* clean Cu(111), reaction HfCp(NMe2)3 → C11H22HfN3* + H* (by C-H scission; HfCp(NMe2)3 = (cyclopentadienyl)tris(dimethylamido)hafnium) at a full inhibitor layer of 1-octanethiol (bound by OctSH → C8H17S* + ½ H2; 6.1 per nm²), 1.48 nm² cell: r2SCAN+rVV10 (remark: not checked against measurements; a structure isn't fully relaxed; a surface atom is drawn up, over an unknown barrier; from a constrained structure, not a true saddle; its electronic state is in doubt) transition-state level, with the zero of energy at the separated reactants 4.71 eV, reaction barrier from the adsorbed state 5.18 eV, shift of the transition-state energy by the inhibitor, inhibited less uninhibited surface, each at its best site 5.35 eV
* amorphous SiO₂ with 4.1 OH/nm², reaction O-H* + MoO2Cl2 → O-MoO2Cl* + HCl at a full inhibitor layer of benzotriazole (bound by benzotriazole + OH* → C6H4N3* + H2O; 2.1 per nm²), 1.45 nm² cell: optB88-vdW//r2SCAN+rVV10 (remark: not checked against measurements; one patch of a glass that a learned potential made; the slab has a lower form) transition-state level, with the zero of energy at the separated reactants 0.21 eV, reaction barrier from the adsorbed state 1.35 eV, reaction energy from the separated reactants to the adsorbed products -0.18 eV, ΔE_rxn (separated reactants → separated products) 0.30 eV
* bare Ru(0001), reaction Hf(OtBu)4 → Hf(OtBu)3* + OtBu* (Hf(OtBu)4 = tetrakis(tert-butoxo)hafnium) at a full inhibitor layer of butanal (bound by butanal → C4H7O* + ½ H2; 3.8 per nm²), less one molecule per cell,, 1.57 nm² cell: rev-vdW-DF2//r2SCAN+rVV10 (remark: not checked against measurements; an unconfirmed saddle; the inhibitors move aside, over an unknown barrier) transition-state level, with the zero of energy at the separated reactants 1.58 eV, reaction barrier from the adsorbed state 2.58 eV, shift of the transition-state energy by the inhibitor, inhibited less uninhibited surface, each at its best site 3.24 eV
* pristine TiN(100), reaction Ru(tmm)(CO)3 → Ru(tmm)(CO)2* + CO* (Ru(tmm)(CO)3 = tricarbonyl(trimethylenemethane)ruthenium) at a full inhibitor layer of CF3COOH (bound by CF3COOH → C2O2F3* + ½ H2; 5.6 per nm²), less one molecule per cell,, 1.78 nm² cell: optB88-vdW//r2SCAN+rVV10 (remark: not checked against measurements; from a constrained structure, not a true saddle) transition-state level, with the zero of energy at the separated reactants 0.35 eV, shift of the transition-state energy by the inhibitor, inhibited less uninhibited surface, each at its best site 0.92 eV
* a-Si₃N₄ slab terminated by NH₂ (4.3 nm⁻²) and NH (4.3 nm⁻²), reaction [C2H3O2]* + Ru(EtCp)(NC4H4) → EtCp* + [C2H3O2]Ru(NC4H4) (Ru(EtCp)(NC4H4) = (ethylcyclopentadienyl)(pyrrolyl)ruthenium) at a full inhibitor layer of acetic acid (bound by AcOH + NH2* → C2H3O2* + NH3; 4.3 per nm²), less one molecule per cell,, 1.16 nm² cell: r2SCAN+rVV10 (remark: not checked against measurements; from a constrained structure, not a true saddle; its edge-sharing tetrahedra may be unusually reactive; one patch of a glass that a learned potential made; the slab has a lower form) transition-state level, with the zero of energy at the separated reactants 4.21 eV, reaction barrier from the adsorbed state 5.27 eV
* amorphous HfO₂ with 6.7 OH/nm², reaction HfCl4 → HfCl3* + Cl* at a full inhibitor layer of 2,2,6,6-tetramethyl-3,5-heptanedione (enol) (bound by Hthd + OH* → C11H19O2* + H2O; 1.7 per nm²), less one molecule per cell,, 1.19 nm² cell: HSE06-D3(BJ)//r2SCAN+rVV10 (remark: not checked against measurements; one patch of a glass that a learned potential made) transition-state level, with the zero of energy at the separated reactants -2.62 eV, reaction barrier from the adsorbed state 0.39 eV, shift of the transition-state energy by the inhibitor, inhibited less uninhibited surface, each at its best site -0.25 eV, reaction energy from the separated reactants to the adsorbed products -3.11 eV
* clean W(110), reaction [C4H7O]* + HfCl4 → Cl* + [C4H7O]HfCl3* at a full inhibitor layer of butanoic acid (bound by nPrCOOH → C4H7O* + O* + ½ H2; 4.0 per nm²), 1.48 nm² cell: optB88-vdW//r2SCAN+rVV10 (remark: not checked against measurements) transition-state level, with the zero of energy at the separated reactants -0.55 eV, reaction barrier from the adsorbed state 0.59 eV, reaction energy from the separated reactants to the adsorbed products -0.65 eV
* clean Mo(110), reaction MoCl5 → MoCl4* + Cl* at a full inhibitor layer of 1-hexyne (bound by BuCCH → C6H9* + ½ H2; 5.9 per nm²), less one molecule per cell,, 1.54 nm² cell: optB88-vdW//r2SCAN+rVV10 (remark: not checked against measurements; from a constrained structure, not a true saddle; the inhibitors move aside, over an unknown barrier; the top may be a constrained point on the way into the layer) transition-state level, with the zero of energy at the separated reactants -0.66 eV